[PET-OMAD-S (machine-learned potential)] CrB-type NiB, (100) in-plane biaxial strain of -1.6%: energy relative to the unstrained structure = 4.671 meV/atom, half-trace of the in-plane stress tensor (compression negative) = -6.108 GPa
[PET-MAD-S 1.6 (machine-learned potential)] rutile-type SiO2, +2% strain applied along the [110] axis: energy relative to the unstrained structure = 5.123 meV/atom, tension-positive uniaxial stress = 10.15 GPa
[GFN1-xTB (tight binding)] Al3PAs2 in P3m1, under biaxial strain of +2% in the (10-10) plane, other dimensions fixed: energy relative to the unstrained structure = 8.142 meV/atom, half-trace of the in-plane stress tensor (compression negative) = 2.874 GPa
[GGA-PBE] ordered Mg0.5Zn0.5Te in P-4m2, (001) in-plane biaxial strain of -3%: energy relative to the unstrained structure = 9.356 meV/atom, half-trace of the in-plane stress tensor (compression negative) = -1.574 GPa
[DFT-LDA] rock-salt PbSe in Fm-3m, -0.8% biaxial strain in the (001) plane: energy relative to the unstrained structure = 1.685 meV/atom, half-trace of the in-plane stress tensor (compression negative) = -1.295 GPa
[PET-OMat-S+D3(BJ) (machine-learned potential)] GaAlO3 in R3m, under biaxial strain of +1% in the (0001) plane, other dimensions fixed: energy relative to the unstrained structure = 2.807 meV/atom, half-trace of the in-plane stress tensor (compression negative) = 4.314 GPa
[PET-OMat-S (machine-learned potential)] InAl2N3 in I-4m2, under biaxial strain of -4.5% in the (001) plane, other dimensions fixed: energy relative to the unstrained structure = 62.12 meV/atom, half-trace of the in-plane stress tensor (compression negative) = -19.86 GPa
[RPBE] Al2PAs in P-4m2, +4.5% biaxial strain in the (001) plane: energy relative to the unstrained structure = 29.90 meV/atom, half-trace of the in-plane stress tensor (compression negative) = 4.519 GPa
[PW91+SOC] tetragonal PbTiO3, (001) in-plane biaxial strain of +0.8% (remark: doubtful: it relaxed to a cell whose proportions differ from the given one's by over 8%): energy relative to the unstrained structure = 0.888 meV/atom, half-trace of the in-plane stress tensor (compression negative) = 1.187 GPa
[EDIP (force field)] 3C-SiC in F-43m, +2.4% uniaxial strain along [110]: energy relative to the unstrained structure = 6.757 meV/atom, tension-positive uniaxial stress = 8.514 GPa
[GGA-PBE] ordered Mg0.5Zn0.5Se in R-3m, (0001) in-plane biaxial strain of +1%: energy relative to the unstrained structure = 1.569 meV/atom, half-trace of the in-plane stress tensor (compression negative) = 1.323 GPa
[GGA-PBEsol] AuIn2 in Fm-3m, (111) in-plane biaxial strain of +3% (remark: doubtful): energy relative to the unstrained structure = 13.77 meV/atom
[GGA-PBEsol] zinc-blende AlP, +1% strain applied along the [111] axis: energy relative to the unstrained structure = 0.894 meV/atom, tension-positive uniaxial stress = 1.446 GPa
[r²SCAN+rVV10] periclase (MgO), under +6.75% shear between [001] and [110]: energy relative to the unstrained structure = 20.76 meV/atom, shearing stress (τ) = 10.75 GPa
[PBE+D3(BJ)] ordered Mg0.5Zn0.5O in R-3m, (0001) in-plane biaxial strain of +1.5%: energy relative to the unstrained structure = 4.903 meV/atom, half-trace of the in-plane stress tensor (compression negative) = 5.273 GPa
[SevenNet-0 (machine-learned potential)] LaB6 in Pm-3m, +3% strain applied along the [001] axis: energy relative to the unstrained structure = 7.961 meV/atom, tension-positive uniaxial stress = 8.296 GPa
[DFT-LDA] BeSO4 in I-4, +1.2% biaxial strain in the (001) plane: energy relative to the unstrained structure = 0.036 meV/atom, half-trace of the in-plane stress tensor (compression negative) = 0.512 GPa
[EAM (force field)] Ag in Fm-3m, +1.5% biaxial strain in the (001) plane, other dimensions held: energy relative to the unstrained structure = 4.935 meV/atom, half-trace of the in-plane stress tensor (compression negative) = 2.942 GPa
[PW91] KF in Fm-3m, -1.5% biaxial strain in the (001) plane: energy relative to the unstrained structure = 1.938 meV/atom, half-trace of the in-plane stress tensor (compression negative) = -1.152 GPa
[PET-OMAD-S (machine-learned potential)] rock-salt SrO in Fm-3m, +1.5% biaxial strain in the (001) plane: energy relative to the unstrained structure = 4.398 meV/atom, half-trace of the in-plane stress tensor (compression negative) = 2.679 GPa
[EAM (force field)] gamma-TiAl in P4/mmm, (001) in-plane biaxial strain of +1.5%: energy relative to the unstrained structure = 3.983 meV/atom, half-trace of the in-plane stress tensor (compression negative) = 2.449 GPa
[DFT-LDA] fluorite-type PtGa2 in Fm-3m, -1% biaxial strain in the (110) plane (remark: doubtful): energy relative to the unstrained structure = 1.558 meV/atom
[PET-MAD-S 1.6 (machine-learned potential)] rock-salt ScS, (111) in-plane biaxial strain of +2%: energy relative to the unstrained structure = 7.066 meV/atom, half-trace of the in-plane stress tensor (compression negative) = 3.103 GPa
[PET-MAD-S 1.6+D3(BJ) (machine-learned potential)] ZnO in F-43m, (001) in-plane biaxial strain of +2.25%: energy relative to the unstrained structure = 3.183 meV/atom, half-trace of the in-plane stress tensor (compression negative) = 1.804 GPa
[DFT-LDA] YGaN2 in P3m1, (11-20) in-plane biaxial strain of -1.5%: energy relative to the unstrained structure = 3.869 meV/atom, half-trace of the in-plane stress tensor (compression negative) = -2.742 GPa
[r²SCAN] beta-Mg2Si, (001) in-plane biaxial strain of -2.25%: energy relative to the unstrained structure = 10.07 meV/atom, half-trace of the in-plane stress tensor (compression negative) = -3.519 GPa
[PW91] zinc-blende GaSb in F-43m, +3% uniaxial strain along [001], other dimensions held: energy relative to the unstrained structure = 5.544 meV/atom, tension-positive uniaxial stress = 2.141 GPa
[CHGNet 0.3.0 (machine-learned potential)] bcc Ta, under biaxial strain of +1% in the (001) plane, other dimensions fixed: energy relative to the unstrained structure = 4.725 meV/atom, half-trace of the in-plane stress tensor (compression negative) = 3.893 GPa
[PET-OMat-S (machine-learned potential)] PtS in P42/mmc, -3% biaxial strain in the (001) plane: energy relative to the unstrained structure = 14.53 meV/atom, half-trace of the in-plane stress tensor (compression negative) = -4.294 GPa
[GFN1-xTB (tight binding)] fcc Cu, +3% uniaxial deformation along [111], cell otherwise fixed: energy relative to the unstrained structure = 3.148 meV/atom, tension-positive uniaxial stress = 2.487 GPa
[RPBE] ordered Sn0.25Si0.75 in P3m1, (0001) in-plane biaxial strain of -1.6%: energy relative to the unstrained structure = 6.249 meV/atom, half-trace of the in-plane stress tensor (compression negative) = -2.604 GPa
[MEAM (force field)] bcc Li, (001) in-plane biaxial strain of -0.8%: energy relative to the unstrained structure = 0.521 meV/atom, half-trace of the in-plane stress tensor (compression negative) = -0.181 GPa